Computed values

PET-OMat-S+D3(BJ) (machine-learned potential) run on In2SeS (Pm, No. 6) finished: ΔEf = -0.54 eV atom⁻¹
LDA run on Hf2ZrS6 (P-3m1, No. 164), +1.5% shear, axes [11-20] and [1-100] finished: directional harmonic mean hole mass ⟨1/mh*⟩⁻¹ = 0.619 mₑ
EAM (force field) run on CoPtPdNi (Pm, No. 6), ε_biax = +0.5% in the (001) plane finished: E_strained − E_unstrained = 0.258 meV/atom, ⟨σ∥⟩ (tension positive) = 0.647 GPa
PBEsol run on NbRu2IrO8 (Imm2, No. 44), pressure: 2.5 GPa finished: density of electronic states g(E) within roughly 0.4 eV on either side of the Fermi level = 0.472 states/eV per atom
PBEsol run on GeO2 (I41/amd, No. 141) finished: density = 5.525 g cm⁻³, mean nearest-neighbour (NN) spacing = 1.874 Å, unit-cell edge length a = 3.720 Å, unit-cell parameter c = 9.089 Å, shortest Ge nearest-neighbor distance = 1.874 Å; vs lab value: GeO2 (amorphous): density = 3.65 g/cm³ (293 K)
PBEsol run on Co3Cu3Sn2 (Pmm2, No. 25), uniaxial strain ∥ [010]: -0.75% finished: unit-cell edge length a = 4.252 Å, lattice parameter b = 5.295 Å, unit-cell parameter c = 4.575 Å, density = 9.753 g cm⁻³, mean nearest-neighbour (NN) spacing = 2.550 Å, minimum first-shell distance around Co = 2.529 Å
HSE03 run on CuV2Se4 (Fd-3m, No. 227) (remark: not the ground state) finished: largest single-site spin moment (m_max) = 1.659 μ_B
PBE run on YGa2BN4 (Pm, No. 6) finished: average of the 4 shortest interatomic distances from the Y site = 2.231 Å
SevenNet-0 (machine-learned potential) run on VWGe2Si2 (P4/mmm), -1% biaxial strain in the (001) plane finished: E_strained − E_unstrained = 2.169 meV/atom, ⟨σ∥⟩ (tension positive) = -2.495 GPa
MACE-MPA-0 (machine-learned potential) run on Al4P2AsSb (P-42m), -3.6% uniaxial strain along [110] finished: E_strained − E_unstrained = 9.968 meV/atom, σ (uniaxial, tension positive) = -3.775 GPa
PET-OMAD-S (machine-learned potential) run on CdZn5O6 (Cm), +1% uniaxial strain along [100] finished: cell volume per atom = 12.5 Å^3/atom
PBE run on WCrO4 (Immm, No. 71) finished: magnetic moment = 0.00 μB per atom